compound & space group & case & method & remark & result \\
\hline
hafnon (HfSiO$_4$) & - & La dopant on a Hf site next to a La dopant on a Hf site, net charge 0, spin quantum number 1, approx. C1 local symmetry & r2SCAN on HSE06 geometries & the defect's images may have set the spin's place & summed spin population Σρ(Hf) -0.03 electrons; summed spin population Σρ(La) 0.03 electrons; summed spin population Σρ(O) 2.03 electrons; summed spin population Σρ(Si) -0.03 electrons \\
monoclinic HfO$_2$ & P2$_1$/c & Rh interstitial, defect charge 0, electron spin 1/2, point symmetry ~C1 & HSE06 hybrid DFT & this charge is never the stable one & summed spin population Σρ(Hf) -0.03 electrons; summed spin population Σρ(O) 0.23 electrons; summed spin population Σρ(Rh) 0.80 electrons \\
HfZrO4 & Pc & N on O's site next to W on Hf's site, polar orthorhombic phase, Hf and Zr in alternate (001) planes, charge -1, spin 1, on the O site with 2 Hf and 2 Zr at a mean 2.19 Å, about C1 symmetry & r2SCAN on HSE06 geometries & - & summed spin population Σρ(Hf) 0.04 electrons; summed spin population Σρ(N) 0.07 electrons; summed spin population Σρ(O) 0.34 electrons; summed spin population Σρ(W) 1.44 electrons; summed spin population Σρ(Zr) 0.10 electrons \\